DFT results

Calculations on VNi15Al4 (space group P4/mmm) with DFT-r2SCAN yield a field gradient Vzz (V) of 0.76 ×10²¹ V/m², a field gradient's asymmetry (V) of 0.00, a quadrupole coupling size (V) of 0.950 MHz and a highest NQR line (V) of 0.204 MHz.